## lapieite (CuNiSbS<sub>3</sub>)
SevenNet-l3i5+D3(BJ) (machine-learned potential) results
remark: doubtful: it relaxed to a cell whose proportions differ from the given one's by over 8%
V/N: 17.6 A^3/atom